Calculated properties

r²SCAN predicts that FeNiRh₄Ga₂ [P4/mmm] has an orbital-resolved DOS at E_F for Fe 3d (eV⁻¹ per Fe atom) of 0.38, an orbital-resolved DOS at E_F for Ni 3d (eV⁻¹ per Ni atom) of 2.05, an orbital-resolved DOS at E_F for Rh 4d (eV⁻¹ per Rh atom) of 0.57, an orbital-resolved DOS at E_F for Ga 4s (eV⁻¹ per Ga atom) of 0.015 and an orbital-resolved DOS at E_F for Ga 4p (eV⁻¹ per Ga atom) of 0.11.
r²SCAN gives Pd₅Cu₂Au₅ [C2/m] an orbital-resolved DOS at E_F for Pd 4d (eV⁻¹ per Pd atom) of 0.53, an orbital-resolved DOS at E_F for Cu 3d (eV⁻¹ per Cu atom) of 0.12 and an orbital-resolved DOS at E_F for Au 5d (eV⁻¹ per Au atom) of 0.12.